Calculated properties

Within PBEsol on HSE06 geometries, the (Sc_Zr–Hᵢ) defect complex in monoclinic O₂Zr (space group P2₁/c) (charge -1, spin 1/2, about C1 symmetry, nucleus: Sc with 7 O at 2.09 to 2.23 Å and 1 H at 2.27 Å, part of the defect, 4.18 Å from the atom with the most spin) (remark: not checked against measurements; this charge is never the stable one) is found to have a ⁴⁵Sc quadrupolar coupling constant C_Q of 5.89 MHz. Within hybrid DFT (HSE06), Ge on Ga's site next to interstitial N in wurtzite GaN (space group P63mc) (in its lowest form at each charge) (remark: not checked against measurements) is found to have a ΔE_f (q = +1, E_F = E_VBM) at a hydrostatic volume change ΔV/V_0 = -1.5% of 214 meV, a ΔE_f (q = +1, E_F = E_VBM) at a hydrostatic volume change ΔV/V_0 = +1.5% of -206 meV, a strain-induced shift in formation energy under -2% in-plane biaxial strain on (001), q = +1, E_F = E_VBM of 461 meV, a strain-induced shift in formation energy under +2% in-plane biaxial strain on (001), q = +1, E_F = E_VBM of -327 meV, a formation enthalpy change of the defect in charge state +1 with uniaxial loading along [100] to -1% strain, preferred orientation, Fermi energy at the valence-band edge of 59 meV and a formation enthalpy change of the defect in charge state +1 with uniaxial loading along [100] to +1% strain, preferred orientation, Fermi energy at the valence-band edge of -101 meV. Within r²SCAN+rVV10//rev-vdW-DF2, SiH₂Cl₂* dissociation into SiHCl₂* and H* on Si-terminated CoSi₂(111) with 9.0 preadsorbed Cl atoms per nm² (slab cell with a surface area of 1.12 nm²) (remark: not checked against measurements; the surface itself rearranges; may include a further rebuilding of the surface) is found to have a reaction energy with each species adsorbed separately of 0.30 eV. Within DFT-PBEsol, the band of the bend of OH bonded to Ga and In (the higher in wavenumber of 2 such; one mode per cell) at the reacting site before the step O-H* + Si2Cl6 → O-Si(SiCl3)Cl2* + HCl (SiCl3 = trichlorosilyl) on amorphous InGaZnO4 with 6.9 OH per nm² (1.2 nm² cell) (remark: such values missed their lab check in r2SCAN+rVV10; one small patch, and a learned potential made the glass) is found to have a harmonic normal-mode frequency of 922 cm-1. Within r²SCAN+rVV10, the reaction Si-H* + Sb(NMe2)3 → Si-Sb(NMe2)2* + HNMe2 (ligand exchange on a hydrogen-ended surface) on Si(100)-(2×1):H, one H per surface dimer atom (in-plane supercell area 1.18 nm²) (remark: not checked against measurements; includes a rearrangement after desorption) is found to have an overall activation energy, largest rise from any state to a later one, with desorption included of 0.50 eV. The reaction O-H* + Si(OMe)4 + H2O → O-Si(OMe)3* + MeOH + H2O (first ligand exchange) on α-cristobalite SiO₂(101) with a single-silanol density of 4.9 nm⁻² (A_cell = 1.63 nm²) was studied in r²SCAN+rVV10 (remark: the saddle covers only part of the step), where its change in zero-point energy from the adsorbed initial state to the transition state equals -0.11 eV and its ZPE contribution to the barrier height measured from the separated reactants equals 0.02 eV. The point defect Ca_Mo in rhombohedral MoS₂ was studied in DD-RSH-CAM, where its r_min(Ca–S), charge state q = 0 equals 2.62 Å, its Ca dopant offset from the lattice site at q = 0 equals 0.02 Å, its r_min(Ca–S), charge state q = -1 equals 2.61 Å and its Ca dopant offset from the lattice site at q = -1 equals 0.03 Å. Within DFT (r2SCAN), a Zn atom (bonded to 4 O; 3.80 Å from the defect) at an O vacancy holding one H (charge -1; as H on metal; the missing O was bonded to 2 Ga and 1 Zn; nearest metals Ga at 1.5 Å, Ga at 1.7 Å, Zn at 2.1 Å, Zn at 3.2 Å and Zn at 3.4 Å) in amorphous In-Ga-Zn-O (In:Ga:Zn = 1:1:2) (remark: not checked against measurements; a learned potential made the glass; metals trap two of the electrons, and in HSE06 such forms are almost never as stable as charge +1; without the cell's charged background, about 0.2 eV higher per unit of positive charge; with the core hole its sign may differ) is found to have a Zn 1s binding energy shift in the initial-state approximation, relative to the Zn mean in the pristine film of 0.44 eV and a Zn 1s binding energy shift without final-state effects, relative to the same atom in the absence of the defect of -0.28 eV. One HF molecule in borophosphosilicate glass (Si₂₈B₆P₄O₇₅, B:P:Si = 3:2:14) (at one cell's bottleneck, in a ring of 7 Si, 1 B, 3 P and 11 O atoms, centred 2.33 Å from the nearest atom of the undisturbed glass, closest contact H to O 1.65 Å) was studied in transition-state theory on r²SCAN+rVV10 (remark: not checked against measurements; the glass is a bond-switching model; for the intact gas, which may also react with the glass; uncertain by an order of magnitude or more; a real film may be far more permeable), where its log10 of that cell's dilute-gas permeability in mol/(m s Pa) at 200 °C equals -13.2, its log10 of that cell's dilute-gas permeability in mol/(m s Pa) at 400 °C equals -13.7 and its log10 of that cell's dilute-gas permeability in mol/(m s Pa) at 900 °C equals -14.0. interstitial B at the Σ3 (112)[1-10] symmetric tilt grain boundary in L12 Al3Sc (solute concentration per unit boundary area: 0.61 nm⁻²) was studied in PBEsol + Landauer transport (remark: the same calculation in r2SCAN missed its lab check on pure metals' clean boundaries; may not be converged), where its segregation-induced change in GB specific resistance equals 0.050 fΩ m², its area-normalized resistance equals 1.79 fΩ m², its mean electron reflection probability equals 50.3 % and its conductance per area from the Landauer formula equals 0.2808 ×10¹⁵ S/m². H interstitial in amorphous Sn-Zn-O (Sn:Zn = 1:2) (structure 6, 154 atoms per cell) was studied in HSE06 (relaxed in HSE06) (remark: a learned potential made the glass; the activation energy is too high, to judge by measurements on In-Ga-Zn oxides; the highest saddle's energy is only estimated), where its E_m (long-range, from the deepest site), q = +1 equals 1.31 eV. Within RPBE on rescaled rev-vdW-DF2 geometries, H substituting for one Mo atom at a depth of 3.0 Å in Mo(100) (H at the vacancy edge, cost of creating the vacancy included) (remark: the same calculation in rev-vdW-DF2 missed its lab check on pure metals) is found to have a defect formation energy of substitutional H at Mo site, referenced to gaseous ½ H₂ and elemental solid Mo of 2.26 eV and a seg. energy (ref. like site at depth 4.6 Å, negative favors this site) of -0.66 eV. Within PBEsol on HSE06 geometries, the (Sc_Hf–W_Hf) defect complex in monoclinic HfO₂ (charge -1, spin 1, about C1 symmetry, nucleus: W with 7 O at 1.99 to 2.21 Å, part of the defect and with the most spin) (remark: transition-metal guests' couplings missed their lab check; the orbital term is left out, and may be large; the isotropic part lacks core polarization) is found to have an axial hyperfine parameter b for ¹⁸³W (with A∥ = a + 2b) of 10.1 MHz. Within r²SCAN+rVV10, a shorted capacitor of polar (Pca21) Hf0.5Zr0.5O2 (111) between Pt(111) electrodes (6 cation planes thick, ordered alloy, fcc Pt strained to fit the film, abrupt single-domain model, polarization counted from cubic fluorite, with La in place of all the outermost cations and 1/2 O removed for each outermost cation at its top interface, polarized away from the top interface, at the interface that the polarization points away from) (remark: not checked against measurements; the film reconstructed here) is found to have an interplanar distance from the film's interfacial cation layer to the nearest electrode plane of 3.12 Å, a buckling of the first electrode layer of 0.32 Å, an areal Bader charge density of the nearer half of the electrode of -0.29 e/nm², a mean O Bader charge (outermost O sites of the film) of -1.15 e and a maximum protrusion of film oxygen beyond the film's outermost cations of 1.10 Å. Within DD-PBE0 on r²SCAN geometries, an interstitial yttrium impurity in amorphous hydrogenated carbon (a-C:H, 36% H) (q = +2, E_F = E_g/2 above the VBM, average of the lowest-energy sites of all cells) (remark: not checked against measurements; the glass is a bond-switching model; charge or spin leaves the guest in some cells; the glass settled further in some cells) is found to have a solution energy (atomic Y reference) of -2.01 eV. The point defect Feᵢ in CTi (space group Fm3̄m) was studied in PBEsol on r²SCAN geometries (remark: not checked against measurements), where its heat of solution of Fe from bulk iron equals 5.87 eV.